First-principles data

When Ga on Si's site next to Sn on Si's site in alpha-quartz SiO2 in P3221 (charge 0, spin 1/2, about C1 symmetry, nucleus: Ga with 4 O at 1.75 to 1.98 Å, part of the defect, 1.98 Å from the atom with the most spin) is calculated with PBEsol on HSE06 geometries (remark: the isotropic part lacks core polarization), the isotropic hyperfine parameter a(⁶⁹Ga) is -64.3 MHz and the axial hyperfine coupling constant b of ⁶⁹Ga (with A∥ = a + 2b) is -1.82 MHz.
When the reaction TiCpCl3* → TiCl3* + (Cp)* on Al-terminated Al3Ti(110) precovered with 17.1 H per nm² (1.4 nm² of surface per periodic cell) is calculated with RPBE//rev-vdW-DF2 (remark: the layer rearranges into a higher form than its reference, and a lower one may exist; the search may have missed a lower arrangement of the layer; the path may rise further; only an estimate, as no saddle converged; the reactant is unbound in this method, so this means little), the energy barrier for the surface reaction from the adsorbed initial state is 1.52 eV.
We ran r²SCAN on an In atom (bonded to 5 O; 3.70 Å from the defect) at interstitial H (charge -1; as H on metal; nearest metals Zn at 1.6 Å, In at 1.9 Å, In at 2.3 Å, Zn at 3.0 Å and Zn at 3.5 Å) in amorphous In-Ga-Zn oxide (In:Ga:Zn = 3:1:1) (remark: not checked against measurements; a learned potential made the glass; usually not the lowest form at this charge; without the cell's charged background, about 0.2 eV higher per unit of positive charge; with the core hole its sign may differ) and found that its initial-state contribution to the In 1s binding energy shift from the average over In atoms in the defect-free film is -0.14 eV and its initial-state contribution to the In 1s binding energy shift, referenced to the same atom with no defect present is -0.09 eV.
When the etch step (*NH)2(*O)Si(OH) + HF(g) + NH3(g) → (*NH)2(*O)SiF + H2O(g) + NH3(g) (HF replacing OH, with NH3 as the proton's relay) on amorphous Si2N2O surface with 1.7 NH2/nm², 3.4 OH/nm² and 3.4 NH/nm² (fourfold-coordinated Si, initially 1.62/1.66 Å from its O neighbors and 1.70/1.73 Å from its N neighbors, 1.62 Å bond dissociates, 1.18 nm² simulation cell) is calculated with r2SCAN+rVV10 (remark: a proton is already shared or passed in the adsorbed state; one patch of a glass that a learned potential made; one site of one small amorphous model; the surface is metastable, as it has a lower form), the ZPE contribution to E_coads of both molecules before reaction is 0.22 eV.
We ran r2SCAN on HSE06 geometries on N on O's site next to Zr on La's site in hexagonal La2O3 in P-3m1 (charge +1, spin 1/2, on the O site with 6 La at a mean 2.73 Å, about C1 symmetry, nucleus: O with 4 La at 2.36 to 2.50 Å, 4.87 Å from the atom with the most spin) (remark: this charge is never the stable one; in a test radical the isotropic part was over 25% off the all-electron value) and found that its isotropic ¹⁷O hyperfine constant A_iso is -5.65 MHz and its ¹⁷O anisotropic hfi parameter (A∥ − a)/2 is -2.54 MHz.
When the reaction Zr(CH2)* → Zr* + CH2* on Al-terminated D023-ZrAl3(110) is calculated with r2SCAN+rVV10//rev-vdW-DF2 (remark: this method puts whole depositions too far uphill), the reaction energy E_rxn, non-interacting separate adsorbates is 0.05 eV.
When substitutional W on Si sites at the (101) twin boundary of MnP-type NiSi (Γ = 1/1.01 atoms/nm²) is calculated with GGA-PBEsol (remark: not checked against measurements; the fracture surfaces are metastable; may depend strongly on the coverage), the Rice-Wang change in work of separation per solute atom, solute at its most stable site on either fracture surface (negative if embrittling) is 0.09 eV.
We ran PBEsol ΔSCF on r2SCAN+rVV10 geometries on a Ga atom (bonded to Cl, and to Ti of the surface) of intact adsorbed GaCl3 on bare TiN(100) (coverage 0.86 per nm²) (remark: its lab check passed, but had no case like this; partly dissociated, with a bond stretched by over 18%; its calibration, in a metal, may not carry over; at best metastable, as a reacted form is lower) and found that its Ga 2p3/2 core-level binding energy relative to EF (calibrated against one experimental peak) is 1117.18 eV.